Calculated properties

[DFT (r2SCAN)] amorphous InGaZnO4 (a-InGaZnO4), Ga atom (bonded to 4 O; 3.58 Å from the defect) at an O vacancy (charge 0; the missing O was bonded to 1 Ga and 3 Zn; nearest metals Zn at 1.7 Å, Zn at 1.8 Å, Ga at 1.8 Å, Zn at 2.6 Å and In at 3.4 Å) (remark: such values missed their lab check; a learned potential made the glass): ⁷¹Ga quadrupole coupling constant (C_Q) = 17.4 MHz, quadrupolar asymmetry parameter η_Q = 0.62
[r2SCAN+rVV10] α-cristobalite SiO2(101) slab bearing 4.9 single silanols (≡Si-OH) per square nanometer of surface, band of the bend of OH bonded to Si (mixed with the motion of the slab's own bonds; the higher in wavenumber of 2 such; one mode per cell) at the reacting site before the step O-H* + SiH3(NiPr2) → O-SiH3* + HNiPr2, 1.6 nm² per periodic cell: contrib. of named motion to band = 71 %
[PW6B95-D3(BJ)//ωB97X-D3(BJ)] post-reaction complex of the ligand exchange AlH(CH3)2 + Al(C2H5)3 → Al(C2H5)(CH3)2 + AlH(C2H5)2 in the gas phase, spin singlet (remark: not checked against measurements): H_rel (298 K, separated reactants as zero) = -125.8 kJ/mol
[ωB97M-V without VV10//ωB97X-D3(BJ)] gaseous GaMe3(NCMe), name: (acetonitrile)trimethylgallium: μ = 7.04 D
[transition-state theory on ωB97M-V//r2SCAN+rVV10] amorphous HfO2 film surface with an areal OH density of 6.7/nm², reaction PCl3 → PCl2* + Cl*, lateral cell area 1.19 nm², under 10 Pa of gas (remark: r2SCAN+rVV10 missed its lab check on sticking probabilities; an unconfirmed saddle; one patch of a glass that a learned potential made; other bonds change too; the product can fall back, so it assumes a further step that takes 1 s; with estimated vibrations): log10 of the net turnover frequency in s⁻¹ at 150 °C, neglecting competing reactions = 2.7, log10 of the net turnover frequency in s⁻¹ at 250 °C, neglecting competing reactions = 1.9, log10 of the net turnover frequency in s⁻¹ at 350 °C, neglecting competing reactions = 1.4, log10 of the net turnover frequency in s⁻¹ at 450 °C, neglecting competing reactions = 0.9
[optB88-vdW//rev-vdW-DF2] the reaction Cu(hfac)(cod)* + H* → Cu(cod)* + Hhfac* on Al-terminated θ-CuAl2(001), Hhfac: hexafluoroacetylacetone (enol), cod: 1,5-cyclooctadiene, hfac: hexafluoroacetylacetonate (remark: this method puts whole depositions too far uphill; a bond is so stretched that an adsorbate may be little more than its pieces): reaction energy for separately adsorbed reactants and products = -0.64 eV
[HSE06+D3(BJ)//r2SCAN+rVV10] a 2-atom Ir cluster on bare wurtzite ZnO(10-10), unreacted with the surface (remark: the same calculation in r2SCAN+rVV10 missed its lab check; rests on an intact structure that is metastable against reacting with the surface): energy of the heaped or upright form less the flat-lying form = 1.14 eV
[r2SCAN+rVV10] H/Si(111) surface, H-covered everywhere but the reaction site, reaction SbH3(g) → SbH2* + H* (dissociative adsorption) at two neighbouring top atoms (bare Si and bare Si), in-plane supercell area 1.15 nm²: change in the pre-reaction adsorption energy on including ZPE = 0.06 eV, ΔZPE of reaction (separated reactants → product) = 0.08 eV
[ωB97M-V//ωB97X-D3(BJ)] gaseous BMe2(StBu), name: (tert-butanethiolato)dimethylborane: energy of the optimised cation relative to the vertically ionised molecule = -0.53 eV
[r2SCAN+rVV10//rev-vdW-DF2] CH3CH(CH3)O* → CH3C(CH3)O* + H* on the Si-terminated C54-TiSi2(111) surface (remark: not checked against measurements): reaction energy for separately adsorbed reactants and products = 0.51 eV
[r2SCAN ΔSCF on r2SCAN+rVV10 geometries] clean Rh(111), C atom (in CH3In; bonded to 3 H and In) of reacted InMe3 (split into CH3In (on Rh) and 2 × CH3 (on Rh)), at a coverage of 1.01/nm² (remark: its lab check passed, but had no case like this; other products may be lower; a charge-transfer final state, so the main line may lie higher): Fermi-referenced C 1s XPS binding energy calibrated to a single measured peak = 283.72 eV
[HSE06-D3(BJ)//r2SCAN+rVV10] non-crystalline Si3N4 with 4.3 surface NH2 and 4.3 surface NH per square nanometer, reaction N-H* + Ru(tmm)(CO)3 → N-Ru(CO)3(tmm·H)* (Ru(tmm)(CO)3 = tricarbonyl(trimethylenemethane)ruthenium) at a full inhibitor layer of acetylacetone (enol) (bound by Hacac + NH2* → C5H7O2* + NH3; 3.4 per nm²), in-plane cell area 1.16 nm² (remark: not checked against measurements; from a constrained structure, not a true saddle; its edge-sharing tetrahedra may be unusually reactive; one patch of a glass that a learned potential made; the slab has a lower form): apparent barrier (transition state vs. separated reactants) = 3.72 eV, reaction barrier from the adsorbed state = 4.22 eV, ΔE_TS = E_TS(with inhibitor) − E_TS(without inhibitor), best site on each surface = 3.37 eV
[DFT (r2SCAN)] polar orthorhombic (Pca21) ZrO2 with Mg on 3.12% of the cation sites and compensating vacancies on 1.56% of the O sites, (111) film, 0% biaxial strain, Zr31MgO63 SQS cell, single domain, axis 1 = long axis, axis 3 ∥ P (fluorite reference) (remark: not checked against measurements): stiffness tensor element c11 = 331 GPa, stiffness tensor element c22 = 373 GPa, stiffness tensor element c33 = 376 GPa, stiffness tensor element c23 = 123 GPa, stiffness tensor element c13 = 97 GPa, stiffness tensor element c12 = 125 GPa
[ωB97M-V//ωB97X-D3(BJ)] gas-phase dissociation BH3(NCMe) → BH3 + MeCN, NCMe: acetonitrile (remark: not checked against measurements): ΔE_diss(0 K) = 0.83 eV
[RPBE ΔSCF on r2SCAN+rVV10 geometries] clean Co(0001), O atom (bonded to 3 Co of the surface) of the adsorbed product of the step MoO2Cl2 → MoOCl2* + O*, at a coverage of 1.19/nm² (remark: its lab check passed, but had no case like this; the product may have lower forms): Fermi-referenced O 1s XPS binding energy calibrated to a single measured peak = 529.48 eV
[harmonic transition-state theory on RPBE//rev-vdW-DF2] the reaction SiHCl2* → SiCl2* + H* on Si-terminated Mo3Si(110): log10(k_1/s⁻¹), forward step, T = 200 °C = 7.7, log10(k_1/s⁻¹), forward step, T = 300 °C = 8.7, log10(k_1/s⁻¹), forward step, T = 400 °C = 9.3, log10 of the backward rate constant in site⁻¹ s⁻¹ at 300 °C and unit coverages = 11.8